{"formula": "CoNi₈Sn₂S₂", "sg": "#119", "xc": "r2SCAN", "ΔHf [eV per atom]": -0.21}
{"formula": "Y₂Rh₂Al", "sg": "#71", "xc": "r2SCAN", "ΔHf [eV per atom]": -0.94}
{"formula": "LiAl₃₁", "sg": "#221", "xc": "r2SCAN", "ΔHf [eV per atom]": -0.01}
{"formula": "Mg2CdZn2S5", "sg": "I-4m2", "xc": "r²SCAN+rVV10", "ΔHf [eV per atom]": -1.19}